First-principles data

| Formula | Space group | System | Method | Result |
|---|---|---|---|---|
| ordered GaTe0.25Se0.75 | No. 156 | at 1 GPa | PBEsol+D3(BJ) | theoretical band gap Eg 0.40 eV |
| HfSiO4 | Cmmm | - | PBEsol+U | theoretical lowest direct band-gap energy E_dir 1.849 eV |
| Fe7Co4Ni3 | No. 123 | at 8 GPa | MEAM (force field) | V/N 11.2 A^3/atom |
| HfSi2O6 | No. 5 | under biaxial strain of +0.8% in the (001) plane | DFT (PBE) | strain energy Es 0.252 meV per atom; mean in-plane stress σ∥ (positive = tensile) 0.581 GPa |